Calculated properties

Within r²SCAN+rVV10 with HSE06 band edges, BaAu2P4(111) (Fddd) covered by Ag(111) (Fm-3m) (remark: this method failed a lab check: a barrier's change between two metals on one substrate) is found to have an n-type Schottky barrier of 0.448 eV and a p-type Schottky barrier of 0.318 eV.
Within r²SCAN+rVV10, Sc2C(0001) (P-3m1) grown on CaF2(111) (Fm-3m) (remark: this method failed a lab check: work of separation) is found to have an ideal work of separation (W_sep) of 0.824 J m⁻².
Within r²SCAN with HSE06 band edges, Cr3Pt/amorphous SiO2 (remark: a learned potential made the glass; doubtful) is found to have a p-type Schottky barrier of 4.93 eV.
Fm-3m CoSi2(110) on F-43m HoNiSb(110) was studied in r²SCAN+rVV10, where its shortest interatomic distance across the interface equals 2.24 Å and its interface dipole potential step ΔV equals 1.32 eV.
Within r²SCAN+rVV10, Ga(010) bonded to HfO2(110) (polar orthorhombic hafnia type) (remark: this method failed a lab check: a work of adhesion's change between two substrates) is found to have a separation work of 1.09 J m⁻² and a W_adh (upper limit 2 × metal surface energy) of 1.09 J m⁻².
Within r²SCAN, Ru3Os/amorphous Al2O3 (remark: a learned potential made the glass; this method failed a lab check: effective work function on HfO₂) is found to have an effective gate work function φm,eff of 4.54 eV.
Within r²SCAN with HSE06 band edges, Si(001) contacted by TaC (remark: this method failed a lab check: a barrier's change between two nitrides or other such compounds on Si or Ge) is found to have an n-type Schottky barrier of 0.386 eV and a p-type Schottky barrier of 0.733 eV.
V2Se9(110) (C2/c) covered by Al(110) (Fm-3m) was studied in r²SCAN+rVV10 with HSE06 band edges (remark: this method failed a lab check: a barrier's change between two metals on one substrate), where its n-type Schottky barrier equals 0.723 eV and its p-type Schottky barrier equals 0.811 eV.
KTaO3/Ba0.5Pb0.5Sn0.25Ti0.75O3, (001) orientation, at the in-plane lattice constant of Ba0.5Pb0.5Sn0.25Ti0.75O3 was studied in a dielectric-dependent hybrid + SOC, where its valence band offset Ev(KTaO3) − Ev(Ba0.5Pb0.5Sn0.25Ti0.75O3) equals -0.568 eV, its calculated energy gap of KTaO3 equals 3.75 eV and its calculated energy gap of Ba0.5Pb0.5Sn0.25Ti0.75O3 equals 2.89 eV.
Within HSE06 + SOC, Ga0.875In0.125As/Al0.8125Ga0.1875As0.75Sb0.25, (001) orientation, at the in-plane lattice constant of GaAs is found to have a conduction band offset Ec(Al0.8125Ga0.1875As0.75Sb0.25) − Ec(In0.125Ga0.875As) of 0.281 eV, a valence band offset Ev(In0.125Ga0.875As) − Ev(Al0.8125Ga0.1875As0.75Sb0.25) of 0.0494 eV, a calculated energy gap of Ga0.875In0.125As of 1.09 eV and a calculated energy gap of Al0.8125Ga0.1875As0.75Sb0.25 of 1.42 eV.
Within an estimate of the branch point (r²SCAN+rVV10), cubic indium phosphide (F-43m, #216) is found to have an EBP − E_VBM of 0.54 eV.
P4/mbm YB4(100) on I41/a SrZnF4(112) was studied in r²SCAN+rVV10 with HSE06 band edges (remark: this method failed a lab check: a barrier's change between two metals on one substrate), where its n-type Schottky barrier equals 1.46 eV and its p-type Schottky barrier equals 6.20 eV.